When Na2CdGeS4 [Pmn21] is calculated with r2SCAN+rVV10, the formation energy is -0.92 eV per atom.

When MgNiAs [Pnma] is calculated with r2SCAN, the bulk modulus is 109 GPa.

When Cu2Zr2O5 [P-1] is calculated with r2SCAN, the largest atomic moment is 0.59 μB, the magnetisation is 0.01 T, the size of the spin polarisation at Fermi level is 30 % and the lead of parallel spins over the best other order is -7 meV per magnetic atom.

When Cs2Fe2HfO3(PO4)2 [R32] is calculated with r2SCAN+U, the formation energy is -2.54 eV per atom.

When Fe3NbO6 [Cc] is calculated with r2SCAN, the bulk modulus is 154 GPa.

We ran r2SCAN on La3Rh2Ge4 [C2/m] and found that its bulk modulus is 89 GPa.

When Cu5GaO3S [Pca21] is calculated with r2SCAN+rVV10, the magnetic moment is 0.00 μB per atom.

We ran r2SCAN on Li3Pt6Al [Cmmm] and found that its shear modulus is 65 GPa and its Young's modulus is 174 GPa.